Ni(111) surface step *Ni(acac)2 → *Ni(CH3C(O)CHC(CH2)O)(acac) + *H, acac: acetylacetonate / RPBE//rev-vdW-DF2 (remark: the reactant is unbound in this method, so this means little) / forward activation barrier from the adsorbed reactant: 0.43 eV
the first transition state in the aqueous cleavage of the Si-O bond of Si(OSiH3)2(OCH3)-OSiH3 (a cluster model of SiO2) by HF2⁻, 3 further explicit waters, etchant at 1 mol/L, associative path; at this point: Si-F forms / ωB97M-V/SMD//B3LYP-D4 / bond order (Wiberg) of the Si–O linkage to the departing fragment: 0.73 / IAO atomic charge at the Si centre: 1.89 e / IAO atomic charge on the departing O atom: -1.00 e / Wiberg bond order (WBO) of the forming silicon–fluorine bond: 0.19
Σ9 (110) twist grain boundary in fcc Cu / LAK + Landauer transport (remark: the same calculation in r2SCAN missed its lab check) / specific resistance: 0.245 fΩ m² / mean probability of electron backscattering at the interface: 22.3 % / area-normalized Landauer conductance: 0.9096 ×10¹⁵ S/m²
AlMe2Cl adsorbed on Si(100)-(2×1), with one F on each dimer atom, coverage 0.85 per nm², reacted: split into AlCH3FCl (with F from the surface, on F) and CH3 (on Si), 1 Al-C bond opened / r2SCAN+rVV10 (remark: not checked against measurements; counts from the monomer, though the vapour can be largely dimers; other products may be lower) / reaction energy for chemisorption from the gas, with reaction at the surface (negative = exothermic): -2.26 eV
NH3 adsorbed on amorphous HfO2 with 6.7 F per nm², coverage 0.84 per nm², intact / r2SCAN+rVV10 (remark: one small patch, and a learned potential made the glass; the surface is metastable, as it has a lower form; a bond of the surface opens) / shortest adsorbate–surface N–Hf distance: 2.33 Å / length of the shortest N-H···F H-bond, measured from the adsorbate H atom to the acceptor: 2.03 Å / largest change in N-H bond length on adsorption: 0.005 Å
interstitial C at the (112)[1-10] symmetric tilt grain boundary in θ-CuAl2, most stable interstitial site, one solute atom per 0.83 nm² / r2SCAN (remark: not checked against measurements) / segregation energy, E_seg, with the solute at an interstitial site in bulk CuAl2 as reference (negative for attraction): -0.30 eV
Ta single atom on pristine 2D hexagonal bilayer SiO2, free-standing, relaxed adsorption geometry / r2SCAN+rVV10 / Q_B(Ta): 0.10 e / Hirshfeld moment on Ta: 2.84 μB / total spin magnetic moment: 3 μB / minimum Ta–O distance: 2.38 Å
amorphous Al2O3 with 7.2 OH per nm², reaction O-H* + InCp → O-In* + CpH (InCp = (cyclopentadienyl)indium), 1.11 nm² cell, gas at 10 Pa / transition-state theory on ωB97M-V//r2SCAN+rVV10 (remark: not checked against measurements; one patch of a glass that a learned potential made; the slab has a lower form) / E_a,des of the gaseous product at 250 °C (Arrhenius): 0.41 eV / log10 of the desorption rate constant of the gaseous product in s⁻¹ at 250 °C: 12.3